Simulation summary

Calculations on a surface O atom (bonded to 2 Al, and to Si of the adsorbate; 0.3 Å above the adsorbate-free surface's top heavy atom) beside intact adsorbed SiH3Cl on clean α-Al₂O₃(0001) (coverage 0.73 per nm²) with r2SCAN+rVV10 (remark: partly dissociated, with a bond stretched by over 18%; at best metastable, as a reacted form is lower; a bond of the surface opens) yield a shortest bond length O-Al of 1.84 Å, a longest bond length O-Al of 1.98 Å and a bond length O-Si (to the adsorbate) of 1.69 Å.